DFT results

| formula | space group | case | method | remark | result |
|---|---|---|---|---|---|
| Hf₅VPd₄ | Cmmm, #65 | - | BLYP | doubtful: it includes the strain energy of another functional's geometry | energy of formation -0.43 eV/atom |
| Mg4SSeTe2 | Cm | - | HSEsol | - | volume 28.3 Å³/atom |
| KCO₃ | R-3c, #167 | - | LAK | doubtful: it includes the strain energy of another functional's geometry | energy of formation -1.47 eV/atom |
| Ga₃AlN₃Sb | R3m, #160 | - | GGA-PBEsol | - | lowest optical phonon at the zone centre (negative if imaginary) 30.09 cm⁻¹ |
| Co₂NiSi₃P₆ | C2, #5 | - | GGA-PBEsol | - | density of states within about 0.4 eV of the Fermi level 0.472 states/eV per atom |
| Sr₅Se₂S₂Te | Cm, #8 | - | r²SCAN | - | volume 30.9 Å³/atom |
| Ti₃NbSi₈ | Cm, #8 | - | MACE-MPA-0 (machine-learned potential) | - | volume 14.5 Å³/atom |
| Al₂Sc₂Zr | I4/mmm, #139 | - | LDA | doubtful: it includes the strain energy of another functional's geometry | energy of formation -0.18 eV/atom |
| 2H-WTe₂ | P6₃/mmc, #194 | uniaxially strained by -1% along [0001] | rev-vdW-DF2 | - | lowest optical phonon at the zone centre (negative if imaginary) 24.39 cm⁻¹; mean lattice thermal conductivity at 300 K 15.42 W/(m K); lattice thermal conductivity across the c axis at 300 K 21.67 W/(m K); lattice thermal conductivity along the c axis at 300 K 2.922 W/(m K); mean lattice thermal conductivity at 300 K with a single isotope of each element 15.89 W/(m K) |
| B2 RhMn | - | with the lattice vectors of RhGa | HSE | - | net moment 2.26 μB/atom |
| Al₃BP₃Sb | Amm2, #38 | - | GGA-PBEsol | doubtful | static permittivity 11.7 |
| As | R-3m | - | r2SCAN+D3(BJ) | - | highest zone-centre vibration of the computed cell 350.3 cm⁻¹ |